Computed values

1. monoclinic ZrO2 (P2_1/c, #14), strontium-chlorine pair (Sr_Zr–Cl_O), lowest-energy structure taken separately for each charge: DD-r²SCAN (remark: the supercell may bias an open shell's anisotropy; unreliable, as a carrier is only weakly bound; not checked against measurements) slope of the formation energy with tensile biaxial strain in the (001) plane (charge -2, Fermi level at the valence band top) -535 meV/%, slope of the formation energy with tensile strain under uniaxial stress along [100] (charge -2, Fermi level at the valence band top) -163 meV/%
2. gaseous SnH2(NH3), name: amminedihydridotin: binary-encounter-Bethe (BEB) theory on G0W0 levels//ωB97X-D3(BJ) (remark: not checked against measurements) total electron-impact ionization cross section at 50 eV 9.51 Å², total electron-impact ionization cross section at 70 eV 9.30 Å², total electron-impact ionization cross section at 100 eV 8.49 Å², total electron-impact ionization cross section at 200 eV 6.21 Å², total electron-impact ionization cross section at 500 eV 3.44 Å², total electron-impact ionization cross section at 1000 eV 2.03 Å²
3. Mo (Im-3m), La migration by the vacancy mechanism, on Mo's site, paired with a vacancy of Mo: r²SCAN Bader charge of La (in the lowest state) 0.68 e, magnetic moment of La (in the lowest state) 0 μB, relaxation volume (in the lowest state) 3.4 Å³, shortest La-Mo distance (in the lowest state) 2.77 Å
4. an O vacancy with added H near the interface of orthorhombic HfO2(100) on amorphous SiO2, 0.7 Å into the orthorhombic HfO2 from interface 1: HSE06 (remark: one site in one model; the passivant doesn't stay bonded at the defect; the defect moves or rebonds away from this site; its depth differs with its charge) net spin moment (charge state +3) 0.00 μB, length of the H atom's shortest bond, to O (charge state +3) 0.965 Å, intrinsic atomic orbital (IAO) charge of the H atom (charge state +3) 0.41 e
5. gaseous TiCpCl, name: chloro(cyclopentadienyl)titanium: binary-encounter-Bethe (BEB) theory on G0W0 levels//ωB97X-D3(BJ) (remark: not checked against measurements) electron-impact ionization rate coefficient (Maxwellian electrons, kT = 2 eV) 9e-16 m³/s, electron-impact ionization rate coefficient (Maxwellian electrons, kT = 3 eV) 5.8e-15 m³/s, electron-impact ionization rate coefficient (Maxwellian electrons, kT = 5 eV) 3.2e-14 m³/s, electron-impact ionization rate coefficient (Maxwellian electrons, kT = 10 eV) 1.5e-13 m³/s
6. α-cristobalite SiO2(101) with 4.9 single silanols per nm², reaction Al-O-H* + GaMe3 → Al-O-GaMe2* + CH4 (next cycle's ligand exchange; following O-H* + AlMe3 → O-AlMe2* + CH4 and then O-AlMe2* + H2O → O-AlMe(OH)* + CH4 and then O-AlMe(OH)* + H2O → O-Al(OH)2* + CH4; the grafted Al is bonded to one O and one OH of the surface), 1.63 nm² cell: HSE06-D3(BJ)//r²SCAN+rVV10 (remark: the reference surface relaxed to a lower form; the starting fragment isn't quite the equation's) computed gap of the thin slab with its surface states (before the step) 7.18 eV, highest occupied level of the slab (before the step, relative to vacuum) -8.50 eV, lowest unoccupied level of the slab (before the step, relative to vacuum) -1.32 eV, computed gap of the thin slab with its surface states (at the transition state) 6.13 eV, computed gap of the thin slab with its surface states (after the step, with any gaseous product gone) 6.29 eV, highest occupied level of the slab (after the step, with any gaseous product gone, relative to vacuum) -7.36 eV
7. In-Ga-Zn oxide (amorphous, 1:1:2 metal atomic ratio), Ga atom (neighbours O at 1.81, 1.84 and 1.85 Å; H at 1.69 Å; nearest metal Zn at 2.87 Å; 1.69 Å from the defect) at an O vacancy with one H 3.4 Å away (charge -1; as H on metal; the missing O was bonded to 1 Ga and 3 Zn; the metals nearest to the vacant site are Zn at 1.5 Å, Ga at 1.6 Å, Zn at 2.8 Å, Zn at 3.3 Å and Zn at 3.4 Å): r²SCAN (remark: not checked against measurements; a learned potential made the glass; metals trap two of the electrons, and in HSE06 such forms are almost never as stable as charge +1; without the cell's charged background, about 0.2 eV higher per unit of positive charge; with the core hole its sign may differ) initial-state Ga 1s binding-energy shift (relative to its element's mean in the defect-free film) 0.62 eV, initial-state Ga 1s binding-energy shift (relative to the same atom without the defect) 0.78 eV
8. the gas-phase ligand exchange RhCl3 + SiH2Cl2 → RhHCl2 + SiHCl3: r²SCAN-D4//ωB97X-D3(BJ) (remark: not checked against measurements; a ground state's spin is unsure) reaction enthalpy at 298 K -118.2 kJ/mol